First-principles data

According to r²SCAN, HfTa(PO4)3 (R3c) (300 K) has a phonon frequency below which 50% of the heat is carried of 68 cm⁻¹.
According to r2SCAN+rVV10 and r2SCAN, YInSe2 (R-3m) has an electron polaron mass of 1.4 m₀.